Calculated properties

SiClN(CH3)2* → SiN(CH3)2* + Cl* on the Sc/Si-terminated ScSi(010) surface (lattice constants c < a < b) was studied in harmonic transition-state theory on optB88-vdW//rev-vdW-DF2 (remark: the same calculation in rev-vdW-DF2 missed its lab check on barriers; the saddle is mainly another motion than the bond's breaking), where its log10 of the forward rate constant in s⁻¹ (200 °C) equals 12.0, its log10 of the forward rate constant in s⁻¹ (300 °C) equals 12.0, its log10 of the forward rate constant in s⁻¹ (400 °C) equals 12.0 and its log10 of the backward rate constant in s⁻¹ (300 °C, per site at unit coverages) equals -2.0.
The band of the antisymmetric C-H stretch of CH3 bonded to two Zn (the higher in wavenumber of 2 such; one mode per cell) at the reacting site after the step AlMe2* → AlMe* + Me* (earlier: AlMe3 monomer dissociates at its bond to Me) on clean amorphous InGaZnO4 surface (1.2 nm² cell) was studied in r2SCAN+rVV10 (remark: one small patch, and a learned potential made the glass; the product may have lower forms), where its mean length of the stretching bonds equals 1.094 Å and its Cartesian force constant between the bond's two atoms (along the bond) equals 30.3 eV/Å².
adsorbed MoO2Cl2 on the silicon-terminated (110) surface of Mo3Si already bearing 3.7 N(CH3)2 per square nanometer (1.35 nm² cell) was studied in optB88-vdW//rev-vdW-DF2 (remark: the same calculation in rev-vdW-DF2 missed its lab check on clean surfaces; the layer rearranges into a higher form than its reference, and a lower one may exist; it may split as it lands; the search may have missed a lower arrangement of the layer), where its change in adsorption energy from the clean surface (positive if weaker) equals 0.42 eV.
Within r2SCAN ΔSCF on r2SCAN+rVV10 geometries, a Si atom (bonded to 3 C and Cl) of intact adsorbed SiMe3Cl on bare a-Al2O3 surface (coverage 0.90 per nm²) (remark: its lab check passed, but had no case like this; one small patch, and a learned potential made the glass; at best metastable, as a reacted form is lower) is found to have a core-level Si 2p3/2 binding energy (from the vacuum level of the adsorbate-free surface, calibrated to one measured line) of 107.48 eV.
Within PBEsol ΔSCF on r2SCAN+rVV10 geometries, an I atom (bonded to Ti of the surface) of reacted HI (split into I (on Ti) and H (on Ti)) on bare, unpassivated (100) TiN (coverage 0.86 per nm²) (remark: not checked against measurements; other products may be lower) is found to have a core-level I 3d5/2 binding-energy shift (relative to I bonded to H in gaseous HI, after adding the adsorbate-free surface's work function) of -5.68 eV.
Within DFT-HSE06, N on O's site in amorphous In-Ga-Zn oxide (In:Ga:Zn = 4:1:1) (mean over 4 sites with 3 In around the replaced O) (remark: a learned potential made the glass; not checked against measurements, and a related check on crystals missed; a single hole may be bound too weakly) is found to have a transition level below conduction band (+1/0) of 0.45 eV.
An In atom (bonded to 5 O; 3.00 Å from the defect) at interstitial H (charge -1; as H on metal; nearest metals In at 1.8 Å, In at 3.0 Å, Ga at 3.1 Å, Ga at 3.2 Å and Ga at 3.2 Å) in amorphous In-Ga-Zn-O (In:Ga:Zn = 1:4:1) was studied in DFT-r2SCAN (remark: not checked against measurements; a learned potential made the glass; usually not the lowest form at this charge; includes a lasting rearrangement of the glass; without the cell's charged background, about 0.2 eV higher per unit of positive charge; with the core hole its sign may differ), where its initial-state In 1s binding-energy shift (relative to its element's mean in the defect-free film) equals 0.52 eV and its initial-state In 1s binding-energy shift (relative to the same atom without the defect) equals 0.34 eV.
Within DFT-r2SCAN, polar orthorhombic (Pca21) HfO2 with S on 1.56% of the anion sites (stress-free, Hf32O63S cell) (remark: not checked against measurements) is found to have a mean optical permittivity of 4.80.
The Cl–Na complex (Cl_{Te}–Na_{Cd}) in CdTe (cadmium(II) telluride) (charge 0) was studied in DFT-r2SCAN (remark: such values missed their lab check, which had only other elements), where its initial-state Cd 3d binding-energy shift from the perfect crystal (mean over 3 atoms 3.4 Å from the defect's centre) equals 0.25 eV, its initial-state Te 3d binding-energy shift from the perfect crystal (mean over 3 atoms 3.9 Å from the defect's centre) equals -0.45 eV, its initial-state Te 3d binding-energy shift from the perfect crystal (mean over 5 atoms 4.7 Å from the defect's centre) equals 0.09 eV, its initial-state Te 3d binding-energy shift from the perfect crystal (mean over 3 atoms 5.4 Å from the defect's centre) equals 0.12 eV and its initial-state Cd 3d binding-energy shift from the perfect crystal (mean over 2 atoms 6.3 Å from the defect's centre) equals -0.14 eV.
A Zn atom (bonded to 4 O; 3.93 Å from the defect) at an O vacancy (charge 0; the missing O was bonded to 2 In and 2 Zn; nearest metals Zn at 1.6 Å, Zn at 1.8 Å, In at 1.8 Å, In at 2.5 Å and Zn at 3.7 Å) in amorphous In-Ga-Zn-O (In:Ga:Zn = 3:1:1) was studied in LAK on r2SCAN geometries (remark: such values missed their lab check; a learned potential made the glass), where its quadrupole coupling C_Q of ⁶⁷Zn equals 18.9 MHz.
The Si–H complex (Si_{Ge}–H_{i}) in Ge (germanium) (at the measured lattice, charge 0, spin 1/2, about C3v symmetry, nucleus: Ge with 4 Ge at 2.44 to 2.45 Å, 8.41 Å from the atom with the most spin, mean of 3 alike) was studied in r2SCAN on HSE06 geometries (remark: this charge is never the stable one; probably depends on the cell's size), where its net spin on the atom (in its Voronoi cell) equals 0.012 electrons.
Within r2SCAN-D4//ωB97X-D3(BJ), the gas-phase dissociative ionization e⁻ + YPhCl2 → YPhCl⁺ + Cl + 2 e⁻ (remark: not checked against measurements) is found to have a thermochemical threshold energy at 0 K of 11.09 eV.
Within r2SCAN on HSE06 geometries, W on Ga's site in wurtzite GaN (P63mc) (charge +1, spin 1, about C3v symmetry, nucleus: N with 1 W at 1.98 Å and 3 Ga at 1.98 to 1.99 Å, 1.98 Å from the atom with the most spin, mean of 3 alike) is found to have a quadrupole coupling eQVzz/h of ¹⁴N of -0.65 MHz and a net spin on the atom (in its Voronoi cell) of 0.073 electrons.
the reaction Ir(EtCp)(chd)* + O* → Ir(EtCp)* + cyclo[CH(O)CHCH2CH2CHCH]* on Ir(111) precovered with 7.4 O per nm² (1.61 nm² cell, chd: 1,3-cyclohexadiene) was studied in r2SCAN+rVV10//rev-vdW-DF2 (remark: the same calculation in rev-vdW-DF2 missed its lab check on clean surfaces' barriers; the clean surface's value is doubtful; DFT didn't follow the whole path; it binds differently on the clean surface; the clean surface's cell may differ in width), where its energy of the transition state less that on the clean surface, both relative to the gas equals 0.98 eV.
interstitial F in the subsurface region of the Ru/Si-terminated CsCl-type RuSi(110) surface (1.4 F atoms/nm², most stable site 2.15 to 4.3 Å deep) was studied in rev-vdW-DF2, where its largest displacement of a host atom equals 1.10 Å and its strain energy of the host lattice equals 2.87 eV.
Within DFT-r2SCAN, an atom of molybdenum in place of silicon at the coincidence boundary between the Si-terminated (111) face of CoSi2 and (0001)-oriented β-Si3N4 (most stable site, one solute atom per 0.49 nm², matched at 4:1 surface cells, rotated by 0°, Si3N4 strained by -1.2% and -1.2%) (remark: an idealized interface, with no sites tried inside the Si3N4) is found to have a shortest Mo-Co distance from the solute of 2.31 Å, a shortest Mo-Si distance from the solute of 2.69 Å, a Bader charge of the Mo solute of 0.79 e and a Voronoi volume of the Mo solute of 14.0 Å³.